Relaxed structures from a DFT study of the reaction SiCl4* → SiCl3* + Cl* on Si-terminated tetragonal WSi2(112) precovered with 4.8 Cl per nm²

They can include metastable forms and reference structures, such as a clean host or a free molecule. Learned potentials proposed many of the starting structures, and made any amorphous part.

A slab (Cl6Si60W24), relaxed in rev-vdW-DF2 with the first 48 atoms held:
90
Lattice="12.8777 0 0 -3.2607 9.6582 0 0 0 27.5" pbc="T T F"
Si 3.079 3.092 6
Si 9.518 3.092 6
Si -0.154 6.311 6
Si 6.285 6.311 6
Si 3.051 9.531 6
Si 9.49 9.531 6
Si 5.51 2.3 6.67
Si 11.949 2.3 6.67
Si 2.276 5.519 6.67
Si 8.715 5.519 6.67
Si -0.957 8.739 6.67
Si 5.482 8.739 6.67
W 1.479 1.485 7.322
W 7.918 1.485 7.322
W 4.685 4.705 7.322
W 11.124 4.705 7.322
W 1.451 7.924 7.322
W 7.89 7.924 7.322
Si 3.887 0.671 7.973
Si 10.326 0.671 7.973
Si 0.654 3.89 7.973
Si 7.093 3.89 7.973
Si 3.86 7.109 7.973
Si 10.299 7.109 7.973
Si 3.085 3.098 8.643
Si 9.524 3.098 8.643
Si -0.148 6.317 8.643
Si 6.29 6.317 8.643
Si 3.057 9.537 8.643
Si 9.496 9.537 8.643
W 5.493 2.283 9.294
W 11.932 2.283 9.294
W 2.26 5.503 9.294
W 8.699 5.503 9.294
W -0.973 8.722 9.294
W 5.465 8.722 9.294
Si 1.462 1.468 9.946
Si 7.901 1.468 9.946
Si 4.668 4.688 9.946
Si 11.107 4.688 9.946
Si 1.435 7.907 9.946
Si 7.874 7.907 9.946
Si 3.893 0.676 10.616
Si 10.332 0.676 10.616
Si 0.66 3.896 10.616
Si 7.099 3.896 10.616
Si 3.866 7.115 10.616
Si 10.304 7.115 10.616
W -0.157 6.311 11.244
W 3.08 3.078 11.269
W 9.527 3.091 11.262
W 6.292 6.316 11.254
W 3.039 9.535 11.275
W 9.493 9.533 11.257
Si 5.501 2.29 11.881
Si 11.955 2.3 11.88
Si 2.239 5.522 11.901
Si 8.717 5.51 11.879
Si 5.498 8.738 11.867
Si -1.012 8.77 11.878
Si 11.125 4.705 12.671
Si 1.534 7.861 12.664
Si 1.46 1.442 12.789
Si 7.918 1.464 12.802
Si 4.676 4.672 12.771
Si 7.873 7.897 12.786
W 7.114 3.907 13.133
W 3.913 7.126 13.143
W 3.932 0.724 13.233
W 10.354 0.687 13.161
W 0.682 3.928 13.196
W 10.305 7.101 13.166
Si 3.081 3.058 13.844
Si 9.506 3.091 13.871
Si 6.263 6.26 13.861
Si 9.496 9.429 13.91
Si 3.084 9.481 13.873
Si -0.373 8.078 14.088
Si 12.078 2.216 14.345
Si 5.76 2.257 14.491
Si 2.631 5.382 14.512
Si 8.693 5.584 14.499
Si -0.503 5.777 14.52
Si 5.573 8.748 14.483
Cl -0.014 9.582 15.654
Cl 5.67 2.257 16.575
Cl 2.702 5.364 16.595
Cl -0.858 5.568 16.57
Cl 8.501 5.577 16.578
Cl 5.564 8.735 16.57
